DFT results

Compound & Symmetry & Case & Method & Remark & Formation energy [eV] \\
\hline
ordered In0.75Ga0.25Te0.5Se0.5 & P3m1, trigonal & V_Se^{0} (next to 3 In), relative to the pure elements, supercell of 32 atoms & DFT-LDA & doubtful: it includes the strain energy of another functional's geometry & 2.68 \\
ordered Ga0.8Al0.2As & Imm2, orthorhombic & Ga_As^{0} (next to 4 Ga), relative to the pure elements, supercell of 30 atoms & DFT (PBEsol) & doubtful & 1.97 \\
α-GeTe & R3m & neutral Ge vacancy, 32-atom cell, Ge-rich & DFT (PBEsol) & - & 0.68 \\
gamma-Si3N4 & Fd-3m, cubic & V_Si^{0} (4-fold site), Si-rich case, periodic cell with 28 atoms & PBE+D4 & doubtful: it includes the strain energy of another functional's geometry & 10.23 \\
ordered HfS0.5Se1.5 & P3m1, trigonal & V_Se^{0} (site 6 of 6), relative to the pure elements, supercell of 36 atoms & PBE+D3(BJ) & - & 3.65 \\
CsCl-type LiHg & Pm-3m, cubic & V_Hg^{0}, Li-rich case, periodic cell with 32 atoms & DFT (PBE) & - & 0.16 \\
ordered Mg0.5Cd0.25Zn0.25O & P4/mmm, tetragonal & Cd_Mg^{0}, relative to the pure elements, supercell of 32 atoms & PBE+D3(BJ) & - & 3.15 \\
hafnium tantalum niobium carbide (HfTa2NbC4) & Cmmm, orthorhombic & Ta_Nb^{0}, relative to the pure elements, supercell of 32 atoms & r2SCAN meta-GGA & - & -0.11 \\
ordered Hf0.25Ti0.75Si2 & Amm2, orthorhombic & V_Si^{0} (next to 2 Hf, 4 Si and 2 Ti), relative to the pure elements, supercell of 36 atoms & r2SCAN meta-GGA & - & 1.27 \\
ordered W0.25Mo0.75STe & P3m1, trigonal & V_Te^{0} (site 3 of 4), relative to the pure elements, supercell of 36 atoms & rev-vdW-DF2 & doubtful: it includes the strain energy of another functional's geometry & 1.78 \\
ordered Si0.5Ge0.5 & Cm, monoclinic & V_Si^{0} (site 2 of 6), Si-rich case, periodic cell with 36 atoms & revPBE & doubtful: it includes the strain energy of another functional's geometry & 2.26 \\
15R-SiC & - & V_C^{0} (site 5 of 5), Si-rich case, periodic cell with 70 atoms & r2SCAN meta-GGA & - & 4.71 \\
Sn9Si & Cm & neutral Sn vacancy (site 7 of 9), 30-atom cell, Sn-rich & DFT-LDA & doubtful: it includes the strain energy of another functional's geometry & 1.95 \\
rubidium bismuth telluride (RbBiTe2) & P63/mmc, hexagonal & V_Bi^{0}, relative to the pure elements, supercell of 32 atoms & revPBE & doubtful: it includes the strain energy of another functional's geometry & 3.42 \\
ordered MoSe1.5Te0.5 & P3m1, trigonal & V_Te^{0}, relative to the pure elements, supercell of 24 atoms & vdW-DF-cx & doubtful: it includes the strain energy of another functional's geometry & 2.04 \\
ZrTaC2 & R-3m & neutral Ta vacancy, 28-atom cell, from the pure elements & DFT (PBEsol) & doubtful: it includes the strain energy of another functional's geometry & 7.05 \\
Hg3ZnSe2Te2 & P1 & neutral Te-on-Zn antisite, 32-atom cell, from the pure elements & AM05 & doubtful: it includes the strain energy of another functional's geometry & 1.99 \\
HfGe5N8 & I-4, tetragonal & H_i^{0}, relative to the pure elements, supercell of 28 atoms & MACE-MPA-0 (machine-learned potential) & - & -0.25 \\
ordered Hf0.5Zr0.25Ti0.25O2 & I-4, tetragonal & V_Ti^{0}, relative to the pure elements, supercell of 48 atoms & DFT (PBEsol) & - & 15.41 \\
tin silicide (SnSi13) & R3, rhombohedral & Xe_i^{0}, Si-rich case, periodic cell with 42 atoms & r2SCAN meta-GGA & - & 7.83 \\
Ti2HfCN2 & P3m1, trigonal & B_i^{0}, relative to the pure elements, supercell of 24 atoms & DFT (PBE) & - & 3.32 \\
ordered Ge0.3Si0.7 & R3m, rhombohedral & V_Si^{0} (site 4 of 7), Si-rich case, periodic cell with 40 atoms & PET-MAD-S 1.6 (machine-learned potential) & - & 3.85 \\
Sc2AsPO8 & I-4m2, tetragonal & P_As^{0}, relative to the pure elements, supercell of 48 atoms & r2SCAN meta-GGA & - & -4.12 \\
gallium aluminum arsenide (Ga2AlAs3) & P3m1, trigonal & Al_As^{0} (next to 4 Ga), relative to the pure elements, supercell of 24 atoms & DFT (PBEsol) & doubtful & 2.21 \\
ordered ZrSSe0.5Te0.5 & - & V_S^{0} (site 1 of 2) in a sheet, relative to the pure elements, supercell of 36 atoms & r2SCAN meta-GGA & doubtful: it includes the strain energy of another functional's geometry & 3.80 \\
indium aluminum nitride (InAl2N3) & P3m1, trigonal & V_Al^{0} (site 3 of 4), relative to the pure elements, supercell of 48 atoms & r2SCAN meta-GGA & - & 9.25 \\
zirconium bromide (ZrBr3) & P63/mcm, hexagonal & B_i^{0}, Zr-rich case, periodic cell with 24 atoms & r2SCAN meta-GGA & doubtful: it includes the strain energy of another functional's geometry & 3.83 \\
In3GaN4 & P3m1 & neutral Ga vacancy, 32-atom cell, from the pure elements & SevenNet-l3i5 (machine-learned potential) & - & 6.67 \\
Sr2Ni2SiGe & Pmm2 & neutral Ni vacancy (next to 1 Ge and 2 Si), 24-atom cell, from the pure elements & r2SCAN meta-GGA & doubtful: it includes the strain energy of another functional's geometry & 0.96 \\
ordered In0.5Al1.5O3 & R3, rhombohedral & O_i^{0}, relative to the pure elements, supercell of 40 atoms & DFT (PBE) & - & 2.69 \\
zinc-blende InN & - & V_N^{0}, N-rich case, periodic cell with 32 atoms & r2SCAN meta-GGA & doubtful & 1.76 \\
ordered In0.4Al0.6As0.4Sb0.6 & Cm, monoclinic & Al_In^{0} (next to 1 As and 3 Sb), relative to the pure elements, supercell of 30 atoms & DFT (PBEsol) & - & -0.22 \\